Compound & Space group & System & Functional & Remark & Result \\
\hline
cubic AlAs & - & Si atom occupying an Al lattice site paired with an Al monovacancy, charge -2, atom: As with 3 Al at 2.40 to 2.41 Å, 2.2 Å from the defect & HSE06 ΔSCF on r2SCAN geometries & such values missed their lab check; one k-point can split like atoms by about 0.3 eV & As 3d core-level shift relative to the perfect crystal -1.51 eV \\
zinc-blende GaAs & F$\bar{4}$3m & As-on-Ga antisite defect paired with a Zn atom occupying a Ga lattice site, charge +1, atom: As with 4 As at 2.47 to 2.49 Å, part of the defect & r2SCAN ΔSCF & such values missed their lab check; one k-point can split like atoms by about 0.3 eV; less sure, as charge may have moved towards the hole & As 3d core-level shift relative to the perfect crystal 2.14 eV; core-hole screening component of the arsenic 3d XPS chemical shift vs. the defect-free crystal -0.25 eV \\